compound; space group; case; theory; remark; result; experiment
Au3Cd5; C2/c; Sn substituting for Cd (6-fold site), 1 in 20; optPBE-vdW; doubtful; near-Fermi-level density of states (DOS, window half-width ≈ 0.4 eV) 0.279 states/eV per atom; -
Ru2Si2U; C2/m, #12; -; hybrid DFT (HSE06); -; "near-Fermi-level density of states (DOS, window half-width ≈ 0.4 eV) 0.406 states/eV per atom; max. atomic spin moment ms 2.108 μB"; "Ru2Si2U (phase not stated): ordered moment = 0.03 μB (for U, approximate; tiny moment in hidden-order phase, possibly not intrinsic, neutron scattering)"
MgMoFe4; F-43m; W substituting for Mo, 1 in 4; DFT (LDA); doubtful; "near-Fermi-level density of states (DOS, window half-width ≈ 0.4 eV) 1.135 states/eV per atom; spin polarisation in the vicinity of the Fermi level -7.88 %; total magnetic moment per cell 23.32 μB; max. atomic spin moment ms 1.617 μB"; -
AuGaSnZr; Pmmm, #47; -; DFT (LDA); -; near-Fermi-level density of states (DOS, window half-width ≈ 0.4 eV) 0.454 states/eV per atom; -
AuZn2Zr; F-43m, #216; neutral zinc vacancy (V_Zn) (next to 4 Zn and 4 Zr), 32-atom cell; hybrid DFT (HSE06); -; near-Fermi-level density of states (DOS, window half-width ≈ 0.4 eV) 0.247 states/eV per atom; -
HfN4Ti4; I4/m, #87; bismuth substituting for titanium (Bi_Ti), 1 in 16; DFT (LDA); -; near-Fermi-level density of states (DOS, window half-width ≈ 0.4 eV) 0.470 states/eV per atom; -
TaCo2Cu; P4/mmm; -; HSEsol; doubtful: the average over energy may be far from the value at the Fermi level itself, and can even change the other way; near-Fermi-level density of states (DOS, window half-width ≈ 0.4 eV) 0.137 states/eV per atom; -
MoS8TaW2; P1, #1; neutral sulfur vacancy (V_S) (site 6 of 8), 24-atom cell; r2SCAN+SOC; doubtful: the average over energy may be far from the value at the Fermi level itself, and can even change the other way; near-Fermi-level density of states (DOS, window half-width ≈ 0.4 eV) 0.133 states/eV per atom; -
Al2Y3Zn9; C2/m, #12; cadmium substituting for aluminum (Cd_Al), 1 in 4; DFT (r2SCAN); -; near-Fermi-level density of states (DOS, window half-width ≈ 0.4 eV) 0.418 states/eV per atom; -
GaO2Pd; P6_3/mmc, #194; neutral palladium vacancy (V_Pd), 32-atom cell; MS-PBEl; -; near-Fermi-level density of states (DOS, window half-width ≈ 0.4 eV) 0.244 states/eV per atom; -
Ti2AgAl3; C2/m; Cu substituting for Ag, 1 in 6; r2SCAN+SOC; -; near-Fermi-level density of states (DOS, window half-width ≈ 0.4 eV) 0.482 states/eV per atom; -
BaCu2In; R-3m, #166; -; HISS; -; near-Fermi-level density of states (DOS, window half-width ≈ 0.4 eV) 0.414 states/eV per atom; -
Cu5Mg; P6/mmm, #191; neutral copper vacancy (V_Cu) (8-fold site), 36-atom cell; hybrid DFT (HSE06); -; near-Fermi-level density of states (DOS, window half-width ≈ 0.4 eV) 0.271 states/eV per atom; -
Au2Bi2Sn; P-1, #2; -; DFT (r2SCAN); -; near-Fermi-level density of states (DOS, window half-width ≈ 0.4 eV) 0.405 states/eV per atom; -
C3Mo2W; P-62m, #189; -; r2SCAN+D3(BJ)-ATM+SOC; -; near-Fermi-level density of states (DOS, window half-width ≈ 0.4 eV) 0.196 states/eV per atom; -
S3TaTeW; P1, #1; -; r2SCAN+rVV10; -; near-Fermi-level density of states (DOS, window half-width ≈ 0.4 eV) 0.419 states/eV per atom; -
SrAgCuGe2; F222; -; TM; -; near-Fermi-level density of states (DOS, window half-width ≈ 0.4 eV) 0.338 states/eV per atom; -
MgZrGa6; P4/mmm; Cd substituting for Ga (site 2 of 2), 1 in 24; DFT (r2SCAN); -; near-Fermi-level density of states (DOS, window half-width ≈ 0.4 eV) 0.339 states/eV per atom; -
ordered TaWS1.5Se2.5; P3m1, #156; neutral sulfur vacancy (V_S) (site 2 of 3), 36-atom cell; hybrid DFT (HSE06); -; near-Fermi-level density of states (DOS, window half-width ≈ 0.4 eV) 0.292 states/eV per atom; -
merenskyite (PdTe2); -; -; r2SCAN+SOC; -; near-Fermi-level density of states (DOS, window half-width ≈ 0.4 eV) 0.455 states/eV per atom; -
AsGe2Pd6; P31m, #157; -; hybrid DFT (HSE06); -; near-Fermi-level density of states (DOS, window half-width ≈ 0.4 eV) 0.187 states/eV per atom; -
WRh3; P63/mmc; In substituting for W, 1 in 6; DFT (r2SCAN); doubtful: the average over energy may be far from the value at the Fermi level itself, and can even change the other way; near-Fermi-level density of states (DOS, window half-width ≈ 0.4 eV) 0.694 states/eV per atom; -
BaPd2Pt; C2/m, #12; -; hybrid DFT (HSE06); -; near-Fermi-level density of states (DOS, window half-width ≈ 0.4 eV) 0.405 states/eV per atom; -
HfPdZn2; F-43m, #216; neutral zinc vacancy (V_Zn) (next to 4 Pd and 4 Zn), 32-atom cell; DFT (r2SCAN); -; near-Fermi-level density of states (DOS, window half-width ≈ 0.4 eV) 0.418 states/eV per atom; -